Calculated properties

Au5Zn2Al2 intermetallic [C2/m, #12], (001) surface, film 5.2 angstroms in thickness by PET-OMAD-S (machine-learned potential) => surface energy per unit area 0.72 J/m²
CoNi2Cu intermetallic [P4/mmm, #123], (110) surface, film 3.5 angstroms in thickness by r2SCAN => surface energy per unit area 2.32 J/m²
PdIn intermetallic [C2/m, #12], (100) surface, film 6.6 angstroms in thickness by r2SCAN => surface energy per unit area 1.37 J/m²
ZnInPS (11-20) [R3m, #160], film 16.0 angstroms in thickness by HISS (remark: doubtful: it includes the strain energy of another functional's geometry) => surface energy per unit area 0.58 J/m²
MnPd4Al5 [P4/mmm], (110) surface, 6.4 Å film by SevenNet-0 (machine-learned potential) => surface energy per unit area 1.20 J/m²
ordered Sr0.5Ca0.5Si2 (11-20) [P-3m1, #164], film 5.9 angstroms in thickness by PET-OMat-S (machine-learned potential) => surface energy per unit area 0.69 J/m²
Sr2Mg6Sn3 intermetallic [P-62m, #189], (10-10) surface, film 22.4 angstroms in thickness by PET-MAD-S 1.6 (machine-learned potential) => surface energy per unit area 0.63 J/m²
Cu2SiSe4 (101) [I-42m, #121], film 14.2 angstroms in thickness by PBEsol => surface energy per unit area 0.34 J/m²
BeTl2GeTe4 [I-42m], (001) surface, 16.4 Å film by HSE06 => surface energy per unit area 0.46 J/m²
Sr4Te3 (strontium telluride) [R-3m, #166], (10-11) surface, film 11.9 angstroms in thickness by r2SCAN+SOC (remark: doubtful: it includes the strain energy of another functional's geometry) => surface energy per unit area 0.77 J/m²
Rh3Ni intermetallic [Pm-3m, #221], (111) surface, film 6.4 angstroms in thickness by r2SCAN (remark: doubtful: it includes the strain energy of another functional's geometry) => surface energy per unit area 2.01 J/m²
WTiO4 (tungsten titanium oxide) [P21212, #18], (010) surface, film 9.9 angstroms in thickness by HSE06 (remark: doubtful: it includes the strain energy of another functional's geometry) => surface energy per unit area 0.31 J/m²
KYTe2 (potassium yttrium telluride) [R-3m, #166], (10-10) surface, film 12.8 angstroms in thickness by r2SCAN => surface energy per unit area 0.99 J/m²
RhAsS (110) [P213, #198], film 4.1 angstroms in thickness by r2SCAN => surface energy per unit area 1.47 J/m²
CaYTeSe (11-20) [R3m, #160], film 8.4 angstroms in thickness by HSE06 (remark: doubtful: it includes the strain energy of another functional's geometry) => surface energy per unit area 0.77 J/m²
SrZnGa2Sn intermetallic [Imm2, #44], (100) surface, film 4.5 angstroms in thickness by PET-OMat-S (machine-learned potential) => surface energy per unit area 0.50 J/m²
HgZn2SSe2 [Imm2], (010) surface, 8.1 Å film by HISS (remark: doubtful: it includes the strain energy of another functional's geometry) => surface energy per unit area 0.34 J/m²
Cr4Ni [Fmmm], (010) surface, 7.7 Å film by MEAM (force field) => surface energy per unit area 2.13 J/m²
Ba2N2At (010) [C2/c, #15], film 6.6 angstroms in thickness by PBEsol => surface energy per unit area 0.41 J/m²
CeNi2Si2 (cerium nickel silicide) [I4/mmm, #139], (100) surface, film 6.0 angstroms in thickness by PET-OMat-S (machine-learned potential) => surface energy per unit area 1.51 J/m²
ordered Mg0.5Cd0.5S (010) [Pmc21, #26], film 7.0 angstroms in thickness by HSE06 => surface energy per unit area 0.39 J/m²
TlAuI6 (thallium gold iodide) [C2/m, #12], (100) surface, film 14.4 angstroms in thickness by LDA => surface energy per unit area 0.24 J/m²
CaYO4 (calcium yttrium oxide) [Cm, #8], (010) surface, film 7.5 angstroms in thickness by HSE06 (remark: doubtful: it includes the strain energy of another functional's geometry) => surface energy per unit area 0.83 J/m²
In2Al3P4Sb [Cm], (010) surface, 6.1 Å film by HISS (remark: doubtful: it includes the strain energy of another functional's geometry) => surface energy per unit area 0.86 J/m²
Cu3SbTe4 (100) [I-42m, #121], film 9.0 angstroms in thickness by HISS (remark: doubtful: it includes the strain energy of another functional's geometry) => surface energy per unit area 0.54 J/m²
ScPt2Si (scandium platinum silicide) [Cmcm, #63], (010) surface, film 9.8 angstroms in thickness by vdW-DF-cx (remark: doubtful: it includes the strain energy of another functional's geometry) => surface energy per unit area 2.34 J/m²
Ba2Pd6AlSb [R-3m], (11-20) surface, 10.3 Å film by PBEsol (remark: doubtful: the cell's symmetry or starting geometry may have kept it from a lower structure) => surface energy per unit area 0.92 J/m²
BeTlCl3 (beryllium thallium chloride) [C2/m, #12], (110) surface, film 6.8 angstroms in thickness by r2SCAN+rVV10 => surface energy per unit area 0.22 J/m²
Ni7Cu3 intermetallic [C2/m, #12], (100) surface, film 12.3 angstroms in thickness by r2SCAN => surface energy per unit area 2.26 J/m²
Ti6RhNi5 intermetallic [C2/m, #12], (100) surface, film 19.1 angstroms in thickness by r2SCAN (remark: doubtful: it includes the strain energy of another functional's geometry) => surface energy per unit area 1.98 J/m²
UCuPO (100) [P4/nmm, #129], film 5.6 angstroms in thickness by r2SCAN (remark: doubtful: it includes the strain energy of another functional's geometry) => surface energy per unit area 1.32 J/m²
Cs3Cl2Br [P-3m1], (10-10) surface, 8.6 Å film by PBEsol+D3(BJ) (remark: doubtful: it includes the strain energy of another functional's geometry) => surface energy per unit area 0.36 J/m²